Calculated properties

The (11-20) surface of UCuGa (P63/mmc) (9.1 Å film) was studied in PBEsol, where its net magnetic moment equals 0.86 μB/atom.

Within r2SCAN, the (100) surface of CoSi (Pnma) (10.6 Å film) is found to have a net magnetic moment of 0.47 μB/atom.

Hf2TaFe (Fmmm) was studied in PBEsol (remark: doubtful: it relaxed to a cell whose proportions differ from the given one's by over 8%), where its net magnetic moment equals 0.14 μB/atom.

Within HSE06, the FePd2Cu(100) surface (#139) (9.7 Å film) (remark: doubtful: the cells may be in different spin or electronic states, so their differences needn't come from the stated change) is found to have a net magnetic moment of 1.00 μB/atom.

An isolated sheet of Ca2FeO3Br (#129) (1 layer) was studied in rVV10 (remark: not the ground state), where its net magnetic moment equals 0.60 μB/atom.

A (100) thin film of Cr4Ru (about 10 Å thick ({210} on the underlying cubic axes), with Mn for the outermost Cr) was studied in PBEsol (remark: doubtful), where its net magnetic moment equals 0.16 μB/atom.

the NiAs-type cobalt monoantimonide(11-20) surface (3.8 Å film) was studied in HSE06, where its net magnetic moment equals 0.89 μB/atom.

ordered Hf0.75Zr0.25CoNiIn (#215) was studied in PBEsol, where its net magnetic moment equals 0.17 μB/atom.